Calculated properties

fluorine-passivated Si(100)-2×1 surface with a single F on every dimer atom, Si atom (bonded to 3 C and N) of intact adsorbed SiMe3(NMe2), adsorbed at an areal density of 0.85/nm² | HSE06 ΔSCF on r2SCAN+rVV10 geometries (remark: its lab check passed, but had no case like this) | Si 2p3/2 core-level binding energy (CLBE, from the surface's pre-adsorption vacuum level, aligned to one measured peak): 107.33 eV | EB(Si 2p3/2) − EB(substrate Si 2p3/2): 1.61 eV
a-In–Ga–Zn–O with cation ratio In:Ga:Zn = 3:1:2, In atom (bonded to 6 O at 2.18 to 2.35 Å), pristine structure from quench run 6 | HSE06 on r2SCAN geometries (remark: such values missed their lab check, which had only other elements; a learned potential made the glass) | ¹¹⁵In quadrupolar coupling constant C_Q: 194 MHz
quartz (silicon dioxide) (P3221, trigonal), B–Ge defect pair (B_{Si}–Ge_{Si}), charge +1, spin 1, about C1 symmetry, nucleus: Ge with 4 O at 1.71 to 1.79 Å, part of the defect, 3.55 Å from the atom with the most spin | HSE06 hybrid DFT (remark: HSE06, which gave the structure, may spread the hole too far) | e²qQ/h of ⁷³Ge: -35.5 MHz | ηQ: 0.17 | net spin within the atom's Voronoi cell: 0.000 electrons | l = 0 projected spin population in the atom's PAW sphere: -0.002 electrons | p-projected spin magnetization within the atom's PAW sphere: -0.002 electrons | d-projected spin magnetization within the atom's PAW sphere: 0.004 electrons
HCHO_ads on nickel (111) | detailed balance with unit sticking on r2SCAN+rVV10//rev-vdW-DF2 (remark: the same calculation in rev-vdW-DF2 missed its lab check on binding energies) | log₁₀ of the desorption rate coefficient in s⁻¹ at 200 °C: 4.0 | log₁₀ of the desorption rate coefficient in s⁻¹ at 300 °C: 6.2 | log₁₀ of the desorption rate coefficient in s⁻¹ at 400 °C: 7.8
Be + Cs system (two neutral atoms in free space), zero of energy at infinitely separated atoms, lowest electronic state obtained | scalar-relativistic MP2 (remark: not checked against measurements) | potential energy of interaction with the atoms 0.9 Å apart: 87.67 eV | potential energy of interaction with the atoms 1 Å apart: 61.64 eV | potential energy of interaction with the atoms 1.1 Å apart: 43.59 eV | potential energy of interaction with the atoms 1.2 Å apart: 30.77 eV | potential energy of interaction with the atoms 1.3 Å apart: 21.74 eV | potential energy of interaction with the atoms 1.4 Å apart: 15.45 eV
TS1 (Si(OH)F2-OSiH3 + HCl, Si–O cleavage, SiO2 cluster model, aq.), 3 further explicit waters, etchant at 1 mol/L, its parts already together, associative path; at this point: Si-Cl forms | ωB97M-V/SMD//B3LYP-D4 | Si–O(leaving group) Wiberg bond index: 0.71 | partial charge on the central Si from IAO population analysis: 1.94 e | leaving-oxygen IAO charge: -1.01 e | WBI(Si–Cl, forming): 0.35
wurtzite AlN containing 4.17 at.% scandium relative to total cations, fully relaxed, single Al46Sc2N48 SQS | HSE06 hybrid DFT (remark: the same calculation in r2SCAN+rVV10 missed its lab check) | square of the thickness-mode electromechanical coupling factor kt: 8.1 %
amorphous-phase InGaZnO4, O atom (neighbours Ga at 1.87 Å (which has 4 O), In at 2.07 Å (5 O), In at 2.13 Å (4 O); 3.26 Å from the defect) at an O vacancy (charge 0; the missing O was bonded to 2 In and 1 Ga; nearest metals In at 1.9 Å, In at 1.9 Å, Ga at 3.0 Å, In at 3.1 Å and Ga at 3.5 Å), smeared by 1 eV, energy axis anchored to the peak position measured for ZnO | LAK with a full core hole on r2SCAN geometries (remark: not checked against measurements; a learned potential made the glass) | cross section at the 1st of 3 maxima in the O K-edge NEXAFS spectrum: 0.82 Mb | maximum cross-section σ_max of O K-edge absorption peak 2 of 3: 0.62 Mb | O K-edge XANES peak cross-section (peak 3 of 3): 0.54 Mb